Simulation summary

compound  symmetry  case  theory  remark  result
TaNi6Cd  P4/mmm  -  HISS  -  density of states within about 0.2 eV of the Fermi level 0.347 states/eV per atom
RuNiCuAl₂  I4mm, no. 107  [110] axis strained uniaxially by +1.2%  GGA-PBEsol  -  density of states within about 0.2 eV of the Fermi level 0.450 states/eV per atom; Drude plasma energy (mean over directions) 5.139 eV; resistivity times mean free path, ρλ (mean over directions) 10.31 10⁻¹⁶ Ω m²; energy relative to the unstrained cell 1.391 meV/atom; uniaxial stress, positive in tension 2.961 GPa
Pd₂In  Fd3̄m, no. 227  -  GGA-PBEsol  without LO-TO splitting  top optical phonon 301 cm-1
InAl₃As₃N  Pm, no. 6  -  r2SCAN+SOC  doubtful: it includes the strain energy of another functional's geometry  energy of formation -0.49 eV/atom
CaIn₂Se₄  I422, no. 97  -  DD-r2SCANH  -  calculated smallest direct gap 2.984 eV
In2Al3As3Sb2  Imm2  -  r2SCAN meta-GGA  without LO-TO splitting  top optical phonon 354 cm-1
TiAgAu  I4mm, no. 107  -  MACE-MPA-0 (machine-learned potential)  -  volume 17.2 Å³/atom
K₂BaMoWO₈  R3m, no. 160  -  optB86b-vdW  doubtful  mean electron mass 4.35 m_e
PdIn2  I4/mcm  +1.6% biaxial strain in the (100) plane, other dimensions held  r2SCAN meta-GGA  -  lowest optical phonon at the zone centre (negative if imaginary) 69.45 cm⁻¹
Nb₄W  I4/m, no. 87  -  LDA+SOC  -  calculated band gap 0.00 eV
Al₅P₄Sb  R3m, no. 160  -  GGA-PBEsol  -  bulk modulus 76 GPa
Ba₂CN₂O  R3̄m, no. 166  in the unit cell of Sr₂CN₂O  r2SCAN50  -  calculated smallest direct gap 6.583 eV